Q: What does PBEsol give for WTiK2N4 (space group I-4)?
A: The static dielectric constant κ is 15.5.